Computed values

DFT (r2SCAN) gives (100) cleavage of ZrSi2 (Cmcm) (C49 structure, axes c < a < b, cut through an atomic plane whose atoms are split between the two faces, 1 Zr + 1 Si per cell outermost on one face and 1 Zr + 3 Si per cell on the other) (remark: not checked against measurements; r2SCAN probably overstates the clean faces' magnetism; this cut was chosen for its relaxed work, and a flat one may break fewer bonds) a rigid work of separation (both faces together, unrelaxed) of 4.28 J/m², a peak traction (in rigid separation) of 25.6 GPa, an opening at the peak traction of 0.6 Å and a rigid work of separation per broken bond of 0.73 eV. DFT (r2SCAN) gives F on O's site next to a vacancy of O in cubic Sc2O3 (Ia-3) (charge +1) (remark: such values missed their lab check, which had only other elements) an initial-state Sc 2p binding-energy shift from the perfect crystal (one atom 3.8 Å from the defect's centre) of -0.02 eV. ωB97M-V/SMD//B3LYP-D4 gives the oxidation of the Si–Ge bond in the SiGe cluster model Si(OH)2F-GeH3 by HO2⁻ in water (extra explicit H2O: 3, etchant: 1 mol/L, reaction type: multistep oxidation) (remark: this method missed its lab check; the vibrations don't confirm a saddle; ωB97M-V's barriers for Ge and SiGe are far above those from measured etch rates) a Gibbs energy barrier at 25 °C (largest rise from the reactants or any minimum reached first) of 32.7 kJ/mol and a log10 of the Eyring rate per bond in s⁻¹ (25 °C, 1 mol/L of etchant) of 7.1. hybrid DFT (HSE06) predicts that a Ge vacancy near the interface of a pseudomorphic Ge layer grown on Si(001) (site with 4 bonded Ge neighbours, 5.1 Å into Ge from interface 1) (remark: one site in one model) has a net spin moment (charge state -2) of 0.00 μB and a shortest distance across the vacancy, Ge-Ge (charge state -2) of 2.75 Å. DFT (r2SCAN) gives Ag migration by the vacancy mechanism in Nb (Im-3m) (on Nb's site, paired with a vacancy of Nb) a Bader charge of Ag (in the lowest state) of -1.19 e, a magnetic moment of Ag (in the lowest state) of 0 μB, a relaxation volume (in the lowest state) of -8.9 Å³ and a shortest Ag-Nb distance (in the lowest state) of 2.89 Å. HSE06 on r2SCAN geometries gives a Ga atom (bonded to 4 O at 1.82 to 1.86 Å) (the lower in coupling of 2 such) in amorphous In-Ga-Zn-O (In:Ga:Zn = 1:3:6) (non-defective cell, melt-quench realization 7) (remark: such values missed their lab check; a learned potential made the glass) a quadrupole coupling C_Q of ⁷¹Ga of 11.2 MHz. harmonic transition-state theory on r2SCAN+rVV10//rev-vdW-DF2 gives CH3CH(CH3)OH* → CH3CH(CH3)O* + H* on Rh(111) already carrying 6.0 × 10¹⁴ Cl adatoms/cm² (1.01 nm² surface supercell) (remark: the same calculation in rev-vdW-DF2 missed its lab check on clean surfaces' barriers; any barrier to entering the layer is left out; the slab's lower magnetic state isn't used; may be too fast, as any rise to the separated fragments isn't counted) a log10 of the reaction probability per collision from the gas (300 °C, if the layer doesn't block it) of -4.2. r2SCAN+rVV10 predicts that a C atom (in C4H12N2Si; bonded to 3 H and N; C-N 1.50 Å) of reacted SiH(NMe2)3 (split into C4H12N2Si (on Ga and O), H (on Ga) and C2H6N (on Ga)) on bare β-Ga2O3 (010) surface (areal coverage of 0.73 per square nanometer) (remark: the surface is metastable, as it has a lower form; other products may be lower) has a bond length C-H of 1.09 Å and a height above the adsorbate-free surface's top heavy atom of 2.2 Å. harmonic transition-state theory on rev-vdW-DF2 predicts that the surface reaction Al(CH3)2Cl* → Al(CH3)Cl* + CH3* on η2 CuAl(001) (Al/Cu termination, b < c < a setting) (remark: this method missed its lab check on barriers) has a log10 of the forward rate constant in s⁻¹ (200 °C) of 7.1, a log10 of the forward rate constant in s⁻¹ (300 °C) of 8.1, a log10 of the forward rate constant in s⁻¹ (400 °C) of 8.8, a log10 of the backward rate constant in s⁻¹ (300 °C, per site at unit coverages) of 6.1 and a log10 of the reaction probability per collision from the gas (300 °C) of 0.0. PBEsol (partly with r2SCAN force constants) + T-matrix predicts that Ta on In's site in wurtzite InN (P63mc) (charge +2) (remark: not checked against measurements; the defect's scattering is probably a little low; a charged defect's resonance can depend on the cell's size; from a small supercell, whose images affect the defect strongly; the host's gap nearly or wholly closes in this functional) has a lowest resonant phonon-scattering frequency (sharp or broad, from the scattering phase shifts) of 5.5 THz. hybrid DFT (HSE06) gives the Y_{Zr}-Al_{Si} associate in zircon-type ZrSiO4 (charge -1, spin 1/2, about Cs symmetry, nucleus: O with 1 Al at 1.80 Å, 1 Zr at 2.28 Å and 1 Y at 2.30 Å, with the most spin) a net p spin on the atom (in its PAW sphere) of 0.683 electrons. harmonic transition-state theory on rev-vdW-DF2 predicts that the decomposition of Al(CH3)2Cl* to Al(CH3)2* + Cl* over Al/Ir-terminated IrAl(110) in the presence of coadsorbed PF3 (2.9 nm⁻²) (1.02 nm² surface supercell) (remark: this method missed its lab check on clean surfaces' barriers; no saddle was found on the path; may be too fast, as any rise to the separated fragments isn't counted) has a log10 of the reaction probability per collision from the gas (300 °C, if the layer doesn't block it) of 0.0. r2SCAN with HSE06 band edges predicts that a Re_{Ti} center in ordered PbZr0.5Ti0.5O3 (R3m) (remark: a charge may not be stable) has a zero phonon line (hole capture at charge +1) of 2.01 eV, a relaxation energy (hole capture at charge +1) of 0.81 eV, a mean phonon energy (hole capture at charge +1) of 82 meV, a classical barrier to nonradiative capture (hole capture at charge +1) of 0.44 eV and an emission width at 300 K (hole capture at charge +1) of 0.63 eV. HSE06 on r2SCAN geometries gives an O atom (bonded to 1 In, 1 Ga and 2 Zn at 1.88 to 2.23 Å) in amorphous In-Ga-Zn-O (In:Ga:Zn = 2:1:2) (non-defective cell, melt-quench realization 5) (remark: such values missed their lab check; a learned potential made the glass) a quadrupole coupling C_Q of ¹⁷O of -2.42 MHz. DD-r2SCAN predicts that the Al_{Si}-Al_{Si} associate in α-quartz SiO2 (minimum-energy configuration at every charge state) (remark: not checked against measurements) has a lowest principal value of the elastic dipole (positive if it expands the crystal) (charge 0) of -8.0 eV, a middle principal value of the elastic dipole (positive if it expands the crystal) (charge 0) of 9.8 eV and a highest principal value of the elastic dipole (positive if it expands the crystal) (charge 0) of 13.1 eV. r2SCAN+rVV10 gives the reaction O-TiCl3* + H2O → O-TiCl2(OH)* + HCl (co-reactant's ligand exchange; following O-H* + TiCl4 → O-TiCl3* + HCl; the grafted Ti is bonded to two O of the surface) on hydroxylated m-HfO2(-111) surface with 2.3 nm⁻² terminal and 2.3 nm⁻² bridging OH (1.31 nm² surface cell) (remark: the saddle covers only part of the step) a theoretical gap of the thin slab with its surface states (at the transition state) of 2.33 eV. r2SCAN on r2SCAN+rVV10 geometries gives an O atom (bonded to 3 Al of the surface; one of 2 alike) of the adsorbed product of the step O2 → O* + O* (O2 dissociates at its O-O bond) on clean (111) surface of aluminum (areal coverage of 0.91 per square nanometer) (remark: the product may have lower forms) a Bader charge of O (ground state) of -1.75 e, a Bader charge of O (with the core hole, counting its charge) of -1.07 e and an adsorbate's gain of Bader electrons with the core hole (which overstates the charge transfer) of 0.33. rev-vdW-DF2//r2SCAN+rVV10 gives the reaction Br* + H* → HBr(g) (recombinative desorption) at the two atoms of one dimer (Ge-Br and Sn-H) on Ge(001) 2×1 surface without co-adsorbates (surface cell area 2.56 nm²) (remark: not checked against measurements) a reaction energy (to the separated products) of 1.41 eV, a reaction energy (to the adsorbed products, before desorption) of 1.11 eV and a desorption energy of the gaseous product of 0.30 eV. binary-encounter-Bethe (BEB) theory on G0W0 levels//ωB97X-D3(BJ) predicts that gaseous Sb(SH) (name: (sulfanyl)antimony) (remark: not checked against measurements) has an electron energy at the peak of the ionization cross section of 52 eV. HSE06-D3(BJ)//r2SCAN+rVV10 gives the etch step (*Ge)2GeBr2 + Br2(g) → (*Ge)GeBr3 + *GeBr (Br2 breaking the Ge-Ge back bond; once the site has reacted with 1 HBr) on (2×1)-reconstructed Ge(100) surface with each dimer atom capped by a single H (1.28 nm² supercell) (remark: not checked against measurements) a reaction energy (from the separated reactants to the product) of -1.14 eV and a reaction energy (from the separated reactants to the product, at the best site found) of -1.44 eV. DFT (r2SCAN) gives near-interface trivalent germanium (two Ge back bonds, one O back bond), GeO2 on Ge(001) (0.9 Å into the Ge from interface 1, total charge 0, reaction: Ge-F + H2O → Ge-OH + HF) (remark: one path at one site in one model; not checked against measurements) an energy of the initial state relative to the neutral passivated site alone and H2O in the gas of -0.20 eV, an energy of the transition state relative to the neutral passivated site alone and H2O in the gas of 0.60 eV and an energy of the final state relative to the neutral passivated site alone and H2O in the gas of -0.13 eV. DD-RSH-CAM predicts that a Ta_{Nb} center in B-Nb2O5 (C2/c) has a distance from the Ta atom to its nearest neighbour, O (charge 0) of 1.81 Å and a displacement of the Ta atom from the lattice site (charge 0) of 0.03 Å. r2SCAN on r2SCAN+rVV10 geometries gives a surface Ir atom (bonded to H and 9 Ir; level with the adsorbate-free surface's top heavy atom; one of 3 alike) beside the adsorbed product of the step OMe* → H2C=O* + H* (earlier: OMe is adsorbed alone) on clean (111) surface of iridium (areal coverage of 0.98 per square nanometer) (remark: the product may have lower forms) a Bader charge of Ir (ground state) of -0.03 e and a Bader charge of Ir (with the core hole, counting its charge) of -0.18 e. rev-vdW-DF2 predicts that the reaction Hf(NH2)CpCl2* → Hf(NH2)Cl2* + (Cp)* on Hf/N-terminated HfN(100) (remark: this method missed its lab check; close to its periodic image, so may depend on the cell's size) has an activation barrier from the adsorbed reactant of 0.87 eV.